Q: What does PET-OMAD-S (machine-learned potential) give for Ge$_\text{In}$ (next to 6 Cu and 6 In) in CuIn (C2/m, no. 12) (1 in 15)?
A: The substitution energy E$_{sub}$ is 0.2 eV.

Task: estimate the DFT (PBEsol) result for Fe substituting for Rh in Hf2RhAl3 (R-3m) (1 in 4).
Answer: substitution energy E$_{sub}$ 1.4 eV

Q: What does DFT (PBEsol) give for neutral V$_\text{Au}$ (next to 12 Au) in Au$_6$ZnGa (C2/m, no. 12) (32-atom cell, from the pure elements)?
A: The defect formation enthalpy ΔH$_f$ is 0.5 eV.

Q: What does DFT-LDA give for Ag$_4$Al (I4/m, no. 87) (remark: doubtful: it includes the strain energy of another functional's geometry)?
A: The formation energy per atom is -0.1 eV/atom.

Task: estimate the r²SCAN+rVV10 result for neutral v$_\text{V}$ in Nb$_3$VRu$_4$ (P4/mmm, no. 123) (32-atom cell).
Answer: electronic density of states near the Fermi level (within about 0.4 eV) 0.851 states/eV per atom

Task: estimate the r²SCAN+D3(BJ)-ATM result for a (11-20)-oriented surface of V$_3$PO$_7$ (R3m, no. 160) (12.0 Å film).
Answer: conduction band minimum below the vacuum level 4.0 eV

Task: estimate the DFT (PBEsol) result for Cu substituting for Co (next to 4 Co and 8 Pt) in FeCo3Pt4 (I4/mmm) (1 in 12).
Answer: substitution energy E$_{sub}$ 0.0 eV

Task: estimate the r2SCAN meta-GGA result for a (11-20)-oriented surface of Ti$_4$AuC$_2$Sb (P-6m2, no. 187) (4.7 Å film).
Answer: work function 3.9 eV

Task: estimate the HSE06 hybrid DFT result for Cl$_\text{S}$ (site 2 of 2) in Sc$_6$Se$_2$S$_3$ (C2/m, no. 12) (1 in 9).
Answer: electronic density of states near the Fermi level (within about 0.4 eV) 0.438 states/eV per atom

Q: What does r2SCAN meta-GGA give for a neutral W vacancy in WMoSiGe3 (Cm) (36-atom cell, from the pure elements)?
A: The defect formation enthalpy ΔH$_f$ is 1.9 eV.

Q: What does r2SCAN meta-GGA give for Sr$_\text{Ti}$ in hexagonal close-packed Ti (2.08% Sr)?
A: The a is 2.954 angstrom, the lattice parameter c is 4.662 angstrom, the average nearest-neighbor distance at the 12-coordinate dopant site is 3.046 angstrom and the ΔV$_{atom}$/V$_{atom}$ is 1.812 %.

Q: What does r2SCAN meta-GGA give for a slab cut parallel to the (11-20) plane of BaAgSi (about 11 Å thick (on the ordered crystal's own axes))?
A: The work function is 3.2 eV.

Q: What does HSE03 give for Ta4AlSi (P4/mcc)?
A: The electronic density of states near the Fermi level (within about 0.4 eV) is 0.482 states/eV per atom.

Q: What does GW (G₀W₀@r²SCAN) give for Ga$_2$SSe$_2$ (Cm, no. 8)?
A: The calculated largest energy gap near the Fermi level is 1.925 eV and the calculated highest occupied to lowest unoccupied eigenvalue gap is 1.925 eV.

Q: What does r2SCAN meta-GGA give for neutral V$_\text{La}$ in MgLaSb$_2$ (P4/nmm, no. 129) (64-atom cell, from the pure elements)?
A: The defect formation enthalpy ΔH$_f$ is 2.4 eV.

Task: estimate the HSE06 hybrid DFT result for the (10-10) surface of La2Cu3Ga6 (P-62m) (13.1 Å film) (remark: doubtful: the cells may differ in a second way, such as a distortion that only some of them made, so their differences needn't come from the stated change).
Answer: work function 3.5 eV